DFT results

compound, space group, functional, m_e* [m₀]
Fr2PdF5, "P4/mmm, #123", r2SCAN, 0.80
NaLiMnO3, "C2/m, #12", r2SCAN+U, 2.70
NaScVF6, "P4_2nm, #102", r2SCAN+U, 9.90
Ga2Ge2O7, P21/c, r2SCAN, 0.32
BaLaAgTeSe2, "Cmcm, #63", r2SCAN+rVV10, 0.83
K2PbCuF8, "P-1, #2", r2SCAN, 1.90
Ca3Ti2Si4O14, "C2/c, #15", r2SCAN+U, 5.40
C14H14ClNO4, "P-1, #2", r2SCAN+rVV10, 4.00
Pb2GeBr6, "P-31m, #162", r2SCAN+rVV10, 0.42
Rb2LaCeTe4, "P2/m, #10", r2SCAN+rVV10, 26.00
KLiZnCl4, P21/m, r2SCAN+rVV10, 0.50
CeBiO2Cl2, P4mm, r2SCAN+U, 0.34
Ba8AgAs5, I-4, r2SCAN+rVV10, 1.40
BaLa2Se4, "I-42d, #122", r2SCAN+rVV10, 0.76
C18H36Cl4N8O6Pt, "P-1, #2", r2SCAN+rVV10, 40.00
Ca2Fe7O11, "C2/m, #12", r2SCAN+U, 2.90
BaAg2ZnF6, "P2_1/c, #14", r2SCAN, 0.50
Ag2BeSiSe4, I-4, r2SCAN, 0.18
RbLuMnSe3, "Cmcm, #63", r2SCAN+rVV10, 2.70
Li2HfSe2S, Immm, r2SCAN, 0.45
TlNiVBr6, "C2, #5", r2SCAN+U+rVV10, 16.00
AgBOF2, P21/c, r2SCAN, 0.59
MgZnGeO4, P4122, r2SCAN, 0.32
CuSe2Br6, "P-1, #2", r2SCAN+rVV10, 2.80